r2SCAN + T-matrix and Boltzmann transport predicts that hydrogen incorporated on the carbon sublattice (H_C) in 3C-SiC (neutral, 1 unpaired electron, H relaxed off the site, 1e20 defects/cm³) (remark: this method missed its lab check; leaves out scattering by the defect's spin or reorientation) has a mean inverse phonon lifetime at 2 THz from the defect mass difference alone of 0.0096 ns⁻¹, a mean inverse phonon lifetime at 3 THz from the defect mass difference alone of 0.049 ns⁻¹, a mean inverse phonon lifetime at 4 THz from the defect mass difference alone of 0.15 ns⁻¹, a mean inverse phonon lifetime at 6 THz from the defect mass difference alone of 0.77 ns⁻¹, a mean inverse phonon lifetime at 8 THz from the defect mass difference alone of 2.8 ns⁻¹ and a mean inverse phonon lifetime at 12 THz from the defect mass difference alone of 6.0 ns⁻¹.
PBEsol (partly with r2SCAN force constants) + T-matrix and Boltzmann transport gives phosphorus incorporated on the nitrogen sublattice (P_N) in wurtzite AlN (charge +1, 1 unpaired electron, no free-carrier scattering, 1e20 defects/cm³) (remark: the same calculation in r2SCAN missed its lab check on dopants that give free carriers; leaves out scattering by the defect's spin or reorientation; sensitive to a small gap between the defect's levels) a mean inverse phonon lifetime at 2 THz from the defect mass difference alone of 0.054 ns⁻¹, a mean inverse phonon lifetime at 3 THz from the defect mass difference alone of 0.30 ns⁻¹, a mean inverse phonon lifetime at 4 THz from the defect mass difference alone of 1.1 ns⁻¹, a mean inverse phonon lifetime at 6 THz from the defect mass difference alone of 9.8 ns⁻¹, a mean inverse phonon lifetime at 8 THz from the defect mass difference alone of 17 ns⁻¹ and a mean inverse phonon lifetime at 12 THz from the defect mass difference alone of 13 ns⁻¹.
PBEsol (partly with r2SCAN force constants) + T-matrix and Boltzmann transport gives phosphorus incorporated on the indium sublattice (P_In) in hexagonal InN (charge +2, no free-carrier scattering, 1e20 defects/cm³) (remark: the same calculation in r2SCAN missed its lab check on dopants that give free carriers; the host's gap nearly or wholly closes in this functional) a mean inverse phonon lifetime at 0.5 THz from the defect mass difference alone of 0.011 ns⁻¹, a mean inverse phonon lifetime at 1 THz from the defect mass difference alone of 0.17 ns⁻¹, a mean inverse phonon lifetime at 1.5 THz from the defect mass difference alone of 0.79 ns⁻¹, a mean inverse phonon lifetime at 2 THz from the defect mass difference alone of 2.4 ns⁻¹, a mean inverse phonon lifetime at 3 THz from the defect mass difference alone of 20 ns⁻¹ and a mean inverse phonon lifetime at 4 THz from the defect mass difference alone of 49 ns⁻¹.
HSE06 (partly with r2SCAN force constants) + T-matrix and Boltzmann transport gives chromium incorporated on the silicon sublattice (Cr_Si) in β-Si3N4 (neutral, 2 unpaired electrons, 1e20 defects/cm³) (remark: the same calculation in r2SCAN missed its lab check; leaves out scattering by the defect's spin or reorientation; this method makes the pure crystal's conductivity far too high) a mean inverse phonon lifetime at 2 THz from the defect mass difference alone of 0.10 ns⁻¹, a mean inverse phonon lifetime at 3 THz from the defect mass difference alone of 0.75 ns⁻¹, a mean inverse phonon lifetime at 4 THz from the defect mass difference alone of 2.1 ns⁻¹, a mean inverse phonon lifetime at 6 THz from the defect mass difference alone of 20 ns⁻¹, a mean inverse phonon lifetime at 8 THz from the defect mass difference alone of 37 ns⁻¹ and a mean inverse phonon lifetime at 12 THz from the defect mass difference alone of 29 ns⁻¹.
r2SCAN + T-matrix and Boltzmann transport predicts that silicon incorporated on the gallium sublattice (Si_Ga) in ZB GaAs (charge +1, no free-carrier scattering, 1e20 defects/cm³) (remark: this method missed its lab check on dopants that give free carriers) has a mean inverse phonon lifetime at 0.5 THz from the defect mass difference alone of 0.0038 ns⁻¹, a mean inverse phonon lifetime at 1 THz from the defect mass difference alone of 0.070 ns⁻¹, a mean inverse phonon lifetime at 1.5 THz from the defect mass difference alone of 0.46 ns⁻¹, a mean inverse phonon lifetime at 2 THz from the defect mass difference alone of 2.9 ns⁻¹, a mean inverse phonon lifetime at 3 THz from the defect mass difference alone of 20 ns⁻¹ and a mean inverse phonon lifetime at 4 THz from the defect mass difference alone of 4.1 ns⁻¹.
r2SCAN + T-matrix and Boltzmann transport gives lithium incorporated on the indium sublattice (Li_In) in bixbyite In2O3 [Ia-3, No. 206] (C2-symmetric In site, charge -2, no free-carrier scattering, 1e20 defects/cm³) (remark: this method missed its lab check on dopants that give free carriers; the change in the bonds probably reaches beyond the atoms calculated; rough, as an atom is too loosely held to be harmonic) a mean inverse phonon lifetime at 0.5 THz from the defect mass difference alone of 0.013 ns⁻¹, a mean inverse phonon lifetime at 1 THz from the defect mass difference alone of 0.20 ns⁻¹, a mean inverse phonon lifetime at 1.5 THz from the defect mass difference alone of 0.91 ns⁻¹, a mean inverse phonon lifetime at 2 THz from the defect mass difference alone of 2.6 ns⁻¹, a mean inverse phonon lifetime at 3 THz from the defect mass difference alone of 11 ns⁻¹ and a mean inverse phonon lifetime at 4 THz from the defect mass difference alone of 36 ns⁻¹.
PBEsol (partly with r2SCAN force constants) + T-matrix and Boltzmann transport gives a rhenium substitutional (Re_Ge) in diamond-cubic Ge (charge -1, no free-carrier scattering, 1e20 defects/cm³) (remark: the same calculation in r2SCAN missed its lab check on dopants that give free carriers; the host's gap nearly or wholly closes in this functional) a mean inverse phonon lifetime at 0.5 THz from the defect mass difference alone of 0.037 ns⁻¹, a mean inverse phonon lifetime at 1 THz from the defect mass difference alone of 0.97 ns⁻¹, a mean inverse phonon lifetime at 1.5 THz from the defect mass difference alone of 25 ns⁻¹, a mean inverse phonon lifetime at 2 THz from the defect mass difference alone of 40 ns⁻¹, a mean inverse phonon lifetime at 3 THz from the defect mass difference alone of 20 ns⁻¹ and a mean inverse phonon lifetime at 4 THz from the defect mass difference alone of 13 ns⁻¹.
HSE06 (partly with r2SCAN force constants) + T-matrix and Boltzmann transport predicts that indium incorporated on the zinc sublattice (In_Zn) in zincite (ZnO) (charge +1, no free-carrier scattering, 1e20 defects/cm³) (remark: the same calculation in r2SCAN missed its lab check on dopants that give free carriers; the longest shear waves are probably too slow) has a mean inverse phonon lifetime at 0.5 THz from the defect mass difference alone of 0.0064 ns⁻¹ and a mean inverse phonon lifetime at 1 THz from the defect mass difference alone of 0.11 ns⁻¹.